First-principles data

Within PBEsol, Au2Al2SeS3 (C2) (on the lattice of Ag2Al2SeS3) is found to have a mean distance to the nearest neighbour of 2.320 Å. InAu4Sb3 (Cmmm) (+1.5% (010) biaxial strain, out-of-plane dimension fixed) was studied in r2SCAN, where its mean distance to the nearest neighbour equals 2.836 Å, its shortest distance from Au to its first shell of neighbours equals 2.831 Å and its longest distance from Au to its first shell of neighbours equals 2.908 Å. Al4Ga3InAs8 (R3m) (in the unit cell of InGa3Al4P8) was studied in HSE06, where its mean distance to the nearest neighbour equals 2.376 Å and its mean distance from the As site to its 4 nearest neighbours equals 2.391 Å. carbon subsulfide (Cmce) (+3% shear deformation between [100] and [010]) was studied in HSE06+D3, where its mean distance to the nearest neighbour equals 1.380 Å, its shortest distance from S to its first shell of neighbours equals 1.542 Å and its longest distance from S to its first shell of neighbours equals 1.542 Å. Within HSE06, bismuth tungstate (Aea2) (-4.5% (001) biaxial strain, out-of-plane dimension fixed) is found to have a mean distance to the nearest neighbour of 1.968 Å, a shortest distance from O to its first shell of neighbours of 1.784 Å and a longest distance from O to its first shell of neighbours of 2.772 Å. cinnabar-type mercuric oxide (+1.5% (10-10) biaxial strain, out-of-plane dimension fixed) was studied in HSE06+D3, where its mean distance to the nearest neighbour equals 2.027 Å, its shortest distance from Hg to its first shell of neighbours equals 2.027 Å and its longest distance from Hg to its first shell of neighbours equals 2.027 Å. Within PBEsol, FeY2C (Immm) (+1% (001) biaxial strain, out-of-plane dimension fixed) is found to have a mean distance to the nearest neighbour of 2.123 Å, a shortest distance from Fe to its first shell of neighbours of 1.834 Å and a longest distance from Fe to its first shell of neighbours of 1.834 Å. Ni2Ru3GeSi4 (Amm2) (in the unit cell of Co3Ni2GeSi4) was studied in r2SCAN, where its mean distance to the nearest neighbour equals 2.363 Å and its mean distance from the Ru site to its 14 nearest neighbours equals 2.608 Å. Nb3Ta2Mo2 (R-3m) (on the lattice of Nb3Ru2Mo2) was studied in r2SCAN, where its mean distance to the nearest neighbour equals 2.706 Å and its mean distance from the Ta site to its 14 nearest neighbours equals 2.929 Å. Al2PdPt3Y2 (P3m1) (-1.5% [0001] uniaxial strain, lateral dimensions fixed) was studied in r2SCAN, where its mean distance to the nearest neighbour equals 2.676 Å, its shortest distance from Pd to its first shell of neighbours equals 2.623 Å and its longest distance from Pd to its first shell of neighbours equals 3.040 Å. PtW3 (Pm-3n) (in the unit cell of Nb3Pt) was studied in r2SCAN, where its mean distance to the nearest neighbour equals 2.661 Å and its mean distance from the W site to its 14 nearest neighbours equals 3.003 Å. Zn5Pd4Rh (P4/mmm) (+3% [001] uniaxial strain, lateral dimensions fixed) was studied in r2SCAN, where its mean distance to the nearest neighbour equals 2.630 Å, its shortest distance from Rh to its first shell of neighbours equals 2.602 Å and its longest distance from Rh to its first shell of neighbours equals 2.602 Å. Within HSE06, SrGe3Te4 (Pm) (in the unit cell of BaGe3Te4) is found to have a mean distance to the nearest neighbour of 2.834 Å and a mean distance from the Sr site to its 8 nearest neighbours of 3.463 Å. AgRu7 (Fmm2) (in the unit cell of Co7Ag) was studied in PBEsol, where its mean distance to the nearest neighbour equals 2.472 Å and its mean distance from the Ru site to its 12 nearest neighbours equals 2.505 Å. Within HSE06, Mg7S2Se2Te3 (R3m) (-2.25% (11-20) biaxial strain, out-of-plane dimension fixed) is found to have a mean distance to the nearest neighbour of 2.538 Å, a shortest distance from Se to its first shell of neighbours of 2.531 Å and a longest distance from Se to its first shell of neighbours of 2.569 Å. Within r2SCAN+rVV10, SnTe (Pnma) (+1.8% shear strain between [010] and [001]) is found to have a mean distance to the nearest neighbour of 2.952 Å, a shortest distance from Sn to its first shell of neighbours of 2.952 Å and a longest distance from Sn to its first shell of neighbours of 2.988 Å.